[r2SCAN] Al3NP2 (Imm2, #44) (remark: without LO-TO splitting): highest-frequency Γ mode without LO–TO splitting = 669 cm^-1
[r2SCAN] beta-AgMgSb: electronic DOS in a window of about ±0.4 eV centered on the Fermi energy = 0.310 states/eV per atom
[r2SCAN50] HfSn3O8 (Pm), on the lattice of HfTi3O8: computed bandgap = 7.15 eV
[PBEsol] Pb4CdTe5 (I4/mmm, #139): formation energy per atom = -0.34 eV per atom
[PBEsol] BaMoO4 (I41/amd, #141): long-wavelength index of refraction (isotropic average) = 1.790, birefringence Δn (ne − no) = 0.133
[r2SCAN] MgSnO3 (P21/m, #11), -2.4% uniaxial strain along [010] (remark: without LO-TO splitting): highest-frequency Γ mode without LO–TO splitting = 729 cm^-1
[PET-OMat-S (machine-learned potential)] Zr2Co2BiSb (P-4m2, #115), 2 + 2 superlattice: formation energy per atom = -0.58 eV per atom
[r2SCAN] In4Al2PSb5 (P3m1, #156): average volume per atom = 31.6 Å3/atom